First-principles data

With HSE06+D3(BJ), we obtain for Sc$_2$BiSbS$_6$ (Cm) (on the lattice of Sc2BiSbSe6) a calculated direct band gap of 2.001 eV and an orientationally averaged effective hole mass (harmonic average) of 0.776 m0. With DFT-HSE06, we obtain for Cs3RhF6 (C2/m) a calculated direct band gap of 4.724 eV. With rev-vdW-DF2, we obtain for cyclohexasulfur (elemental sulfur) (+2.25% biaxial strain in the (0001) plane, other dimensions held) a calculated direct band gap of 1.846 eV. Calculations on Sc2Sb2Se3Te3 (Pm) (at 1 GPa) with HSE06+D3 yield a calculated direct band gap of 0.727 eV.